HSE predicts that In_{Si}–C_{i} in Si (silicon) (charge 0, spin 1/2, about Cs symmetry, nucleus: Si with 4 Si at 2.33 to 2.36 Å, 3.41 Å from the atom with the most spin, mean of 2 alike) (remark: sensitive to the k-mesh; the isotropic part lacks core polarization) has an isotropic ²⁹Si hyperfine coupling a of -26.5 MHz and an axial ²⁹Si hyperfine coupling b (A∥ = a + 2b) of -5.34 MHz.
r2SCAN on HSE06 geometries gives O_{C}–F_{i} in 4H-silicon carbide (4H polytype, charge 0, spin 1/2, on the quasi-cubic site of C, about Cs symmetry, nucleus: Si with 3 C at 1.84 to 1.85 Å and 1 F at 1.98 Å, with the most spin) (remark: the isotropic part lacks core polarization) an isotropic ²⁹Si hyperfine coupling a of -108 MHz and an axial ²⁹Si hyperfine coupling b (A∥ = a + 2b) of -43.7 MHz.